crystal  space group  theory  result
Nd$_{2}$Rh$_{4}$Sn$_{3}$(131) surface  Cmce  r2SCAN  work function Φ 4.01 eV
NbMoGaC  P-3m1  r2SCAN  bulk modulus B 196 GPa